First-principles data

When Sb8S6Te5Se in Pm is calculated with r2SCAN (remark: doubtful: it includes the strain energy of another functional's geometry), the E_mix (ref. Sb₄S₃Se₃ and Sb₄S₃Te₃, both P21/m) is 3.212 meV/atom. We ran LDA on the orthorhombic Al2 Ca3 Ga1 Sb1(100) surface in Imm2, No. 44 (10.8 Å slab) (remark: doubtful: it includes the strain energy of another functional's geometry) and found that its surface formation energy is 0.89 J/m2.